We ran Boltzmann equation in r2SCAN+rVV10 on AgHg2InTe4 (space group I-42m) and found that its relative coherence contribution to the lattice thermal conductivity at room temperature (BTE, r2SCAN) is 12.47 % and its average frequency-normalised phonon linewidth at room temperature (Boltzmann transport, r2SCAN) is 5.64 %. When Ta4BTe8 (space group Pbam) is calculated with r2SCAN+rVV10, the magnetic moment per atom is 0.00 Bohr magnetons per atom. When Mg3Bi2Te (space group C2/m) is calculated with r2SCAN+rVV10, the magnetic moment per atom is 0.00 Bohr magnetons per atom. We ran AMSET without the carriers' screening of phonons (r2SCAN's bands fitted to HSE06's, with spin-orbit coupling) on Cd2Ge2AsP3 (space group C2) and found that its AMSET-calculated electron mobility μe at room temperature is 2701 cm² V⁻¹ s⁻¹, its peak n-type thermoelectric power factor S²σ at room temperature from AMSET is 8.2 μW/(cm K²), its n-type Seebeck coefficient S (10¹⁹ cm⁻³, 300 K, AMSET) is -72 μV/K, its peak n-type ZT at room temperature with an assumed lattice thermal conductivity is 0.21, its μe (AMSET, 300 K, second-best axis) is 2546 cm² V⁻¹ s⁻¹ and its electron POP scattering rate at room temperature (undoped crystal) is 6.0 per ps. We ran r2SCAN meta-GGA on the CdAlSbTe(11-20) surface (space group R3m) and found that its E_surf is 0.41 J/m². When PrTl2 (space group Cmmm) is calculated with r2SCAN meta-GGA, the rigidity modulus is 26 GPa and the elastic modulus (E) is 66 GPa. We ran Boltzmann equation in PET-OMAD, on a structure that the potential relaxed and DFT didn't, with W's mass set to 92.9 on ZnWO4 (zinc tungsten oxide) (space group P2/c) (temperature: 300, mass of: W, mass: 92.9) and found that its wave-like tunneling fraction of κL at room temperature from the Boltzmann transport equation with a machine learning potential and one element's atomic mass altered is 9.30 %, its MLP-BTE ratio of four-phonon to total scattering for heat-conducting modes at room temperature, with the mass of one atomic species altered is 8.5 %, its phonon mean free path at 50% cumulative lattice thermal conductivity at room temperature (BTE, machine-learning potential, one element's mass changed) is 11.8 nm, its phonon BTE thermal conductivity in the a direction at room temperature from an ML potential with a modified mass for one atomic species is 4.12 W/m-K, its κph,b (300 K, BTE with an ML potential, modified mass for one atomic species) is 2.85 W/m-K and its c-axis κL at room temperature (MLIP, phonon BTE, one element's mass modified) is 6.30 W/m-K. We ran Boltzmann equation in PET-OMat, on a structure that the potential relaxed and DFT didn't on kagome-staircase nickel orthovanadate (temperature: 300) (remark: without scattering by spins) and found that its κL along b at room temperature (BTE, MLIP) is 8.25 W/m-K and its c-axis phonon thermal conductivity κph at room temperature (Boltzmann transport equation, MLFF) is 8.99 W/m-K.